Simulation summary

1. monoclinic Al2 F5 H1 [C2, monoclinic]: DFT (r2SCAN) mean nearest-neighbour (NN) distance of hydrogen for a coordination number of 2 1.706 Å, mean nearest-neighbour (NN) distance of fluorine for a coordination number of 2 1.803 Å
2. monoclinic Al1 F2 H1 [C2/c, monoclinic]: DFT (r2SCAN) mean nearest-neighbour (NN) distance of hydrogen for a coordination number of 2 1.675 Å, mean nearest-neighbour (NN) distance of fluorine for a coordination number of 2 1.808 Å